Calculated properties

| Crystal | Symmetry | Case | Functional | Remark | Surface energy per unit area [J m-2] |
|---|---|---|---|---|---|
| Al2CoHf (001) | Cmcm, orthorhombic | 9.9 Å thick | HSE06 | doubtful: it includes the strain energy of another functional's geometry | 2.21 |
| RhInO3 (100) | Pnma, orthorhombic | 8.1 Å thick | PBEsol | - | 1.60 |
| V5Ru2 | C2/m | (100) surface, 4.6 Å film | PET-MAD-S 1.6 (machine-learned potential) | - | 3.27 |
| MnTlCs2Cl6 (110) | Fm-3m, cubic | 7.5 Å thick | r2SCAN+SOC | - | 0.19 |
| Al2Ti (001) | I41/amd, tetragonal | 6.0 Å thick | r2SCAN+rVV10 | doubtful: it includes the strain energy of another functional's geometry | 1.89 |
| Na3LiWO5 | P-1 | (110) surface, 8.7 Å film | N12-SX | doubtful: it includes the strain energy of another functional's geometry | 0.48 |
| AlCo4W (10-10) | P-3m1, trigonal | 4.0 Å thick | PBEsol | - | 2.72 |
| V3SrO8 (110) | C2/m, monoclinic | 14.0 Å thick | PET-OMat-S (machine-learned potential) | - | 1.00 |
| ScHfZn2 | Fm-3m | (110) surface, 4.6 Å film | r2SCAN+SOC | doubtful: it includes the strain energy of another functional's geometry | 1.50 |
| Y5InSe4 | I4/m | (110) surface, 12.9 Å film | r2SCAN+D3(BJ)-ATM | - | 0.92 |
| Ni3Mn (100) | I4/mmm, tetragonal | 5.3 Å thick | HSE06 | doubtful: it includes the strain energy of another functional's geometry | 1.75 |
| Au4Nb (0001) | R-3m, rhombohedral | 11.9 Å thick | BEEF-vdW | doubtful: it includes the strain energy of another functional's geometry | 0.54 |